Crystal	Space group	Functional	Mean radius of the first coordination shell around the niobium site [Å]
W5Nb3	Pm	DFT (r2SCAN)	2.950